m-HfO<sub>2</sub>, C<sub>Hf</sub> defect, neutral, C relaxed off the site, like an interstitial beside a vacancy by r2SCAN => minimum carbon–hafnium separation within the combined coordination environment of C and its starting site 2.57 Å, C–Hf stretching force constant for the nearest Hf among the neighbors of C and of its initial site 8.1 eV/Å², C–O distance (5th nearest O among the neighbors of C and of its original site) 3.08 Å, longitudinal spring constant between carbon and its 5th nearest oxygen atom among the neighbors of its relaxed and initial positions -1.0 eV/Å², C–O distance (6th nearest O among the neighbors of C and of its original site) 3.24 Å, longitudinal spring constant between carbon and its 6th nearest oxygen atom among the neighbors of its relaxed and initial positions -0.9 eV/Å²